Computed values

* GaN(10-10) with one fluorine (F) on each top Ga and one H on each top N, in which 3.0 N per nm² are replaced by 3 F each, in-plane supercell area: 0.99 nm2: r²SCAN+rVV10 (remark: a rebuilt layer, which a real surface needn't reach; from a provisional projection) average ICOHP of the F-Ga bonds for added F coordinated to 2 Ga -4.33 eV, average covalent bond order ICOBI between F and Ga for newly added F bonded to 2 Ga 0.38